DFT results

Compound & Symmetry & Functional & Result \\
\hline
LiMgBrCl2 & No. 11 & r2SCAN+rVV10 & per-atom electron population of the occupied Br(4p) states 5.7; barycentre of the filled part of the Br 4p band referenced to the valence band edge Ev -1.11 eV; per-atom electron population of the occupied Cl(3p) states 5.7; barycentre of the filled part of the Cl 3p band referenced to the valence band edge Ev -1.79 eV \\
C7H13IO5 & No. 5 & r2SCAN+rVV10 & per-atom electron population of the occupied C(2p) states 2.7; barycentre of the filled part of the C 2p band referenced to the valence band edge Ev -5.16 eV; per-atom electron population of the occupied H(1s) states 0.6; barycentre of the filled part of the H 1s band referenced to the valence band edge Ev -5.74 eV; per-atom electron population of the occupied O(2p) states 4.7; barycentre of the filled part of the O 2p band referenced to the valence band edge Ev -3.95 eV \\
BaAuScSe2S & No. 63 & r2SCAN & per-atom electron population of the occupied Ba(5p) states 6.0; barycentre of the filled part of the Ba 5p band referenced to the valence band edge Ev -13.22 eV; per-atom electron population of the occupied Au(5d) states 9.6; barycentre of the filled part of the Au 5d band referenced to the valence band edge Ev -4.04 eV; per-atom electron population of the occupied Sc(3d) states 1.6; per-atom electron population of the occupied Se(4p) states 5.0 \\
CsAcMgTe3 & No. 11 & r2SCAN+rVV10 & per-atom electron population of the occupied Cs(5p) states 6.0; barycentre of the filled part of the Cs 5p band referenced to the valence band edge Ev -7.98 eV; per-atom electron population of the occupied Ac(6d) states 1.9; per-atom electron population of the occupied Ac(5f) states 0.4; barycentre of the filled part of the Ac 5f band referenced to the valence band edge Ev -1.81 eV; per-atom electron population of the occupied Te(5s) states 1.8 \\